Q: What does DFT (r2SCAN) give for the recoil ejection of HfF2 from the surface of fluorinated monoclinic HfO2(-111), with 18.3 F per nm², then modified (O replaced by 2 F: 2.3 per nm²) (kick along the outward normal to the group HfF2 as a whole, which has 5 Hf-F bonds to the surface and whose Hf lies 1.52 Å below the highest atom, 1.31 nm² cell at 0 K)?
A: The mean Hf–F anchoring bond length, pre-kick is 2.19 Å, the mean Hf-F bond length within the group before the kick is 1.87 Å, the summed Bader atomic charges of the moiety before the momentum kick is 1.49 e, the q_Bader of the kicked Hf (before the kick) is 2.77 e and the average QTAIM charge of the F atoms directly bonded to it before the impulse is -0.73 e.